DFT results

We ran SevenNet-0 (machine-learned potential) on Ge$_2$TiSiO$_8$ (space group Pmmm) and found that its mean atomic volume is 9.5 Å³ per atom.

When Zr$_3$IrRh$_2$Zn$_3$ (space group P$\bar{6}$2m) is calculated with optB88-vdW, the DOS within ~0.2 eV of E$_F$ is 0.798 states/eV per atom.